Calculated properties

DFT (r2SCAN) gives the AlGa$_{2}$Mn$_{3}$ (100) surface (Cmmm) (7.6 Å film) a work function of 4.49 eV.

hybrid DFT (HSE06) predicts that Se substituting for I in AgFeI4 (I-4) (5% Se) (remark: not the ground state; doubtful) has a computed widest gap near the Fermi level of 0.749 eV and a computed gap between filled and empty levels of 0.749 eV.

DFT (r2SCAN) predicts that a neutral $\mathrm{Y_{Ga}}$ center in Ga$_{4}$Pd$_{8}$Y (C2/m) (26-atom cell) has a mean outward shift of the defect site's first shell of neighbours of 0.100 Å and a largest shift of a host atom of 0.140 Å.

r²SCAN+SOC predicts that a $\mathrm{Bi_{Pt}}$ center in fluorite-type platinum dialuminide (Fm$\bar{3}$m) (1 in 16) has a density of states within about 0.4 eV of the Fermi level of 0.348 states/eV per atom.

DFT (r2SCAN) gives a neutral $\mathrm{Ti_{Si}}$ center (site 1 of 2) in Ge$_{3}$Nb$_{8}$Si$_{3}$Ti$_{2}$ (P1) (32-atom cell) a density of states within about 0.4 eV of the Fermi level of 0.643 states/eV per atom.

MEAM (force field) predicts that the CoCu (100) surface (P4/nmm) (5.4 Å film) has a surface energy of 1.69 J/m2.

HISS predicts that NiRuSi$_{2}$Ta$_{2}$ (R3m) has a mean electron effective mass of 0.55 m_e.

DFT-PBEsol gives Bi$_{4}$SeY$_{5}$ (I4/m) a volume of 28.9 Å³/atom.